DFT-PBE predicts that rhombohedral Zr4MgO8 in R-3m has a DOS near EF (about ±0.4 eV) of 0.275 states/eV per atom.

DFT-r2SCAN predicts that monoclinic Sn8C5Ge3 in Pm (at 10 GPa) has a DOS near EF (about ±0.4 eV) of 0.282 states/eV per atom.

DFT (LDA) gives orthorhombic MoTiP in Pmn21 a DOS near EF (about ±0.4 eV) of 0.580 states/eV per atom.

As measured, NiO (phase not stated) has an ordered moment of 1.9 μB (for Ni, antiferromagnetic ordered phase). DFT-r2SCAN predicts that tetragonal NiO in P4/nmm has a DOS near EF (about ±0.4 eV) of 0.523 states/eV per atom, a spin polarization ratio near the Fermi energy of -7.61 % and a maximum local spin moment of 0.880 μ_B.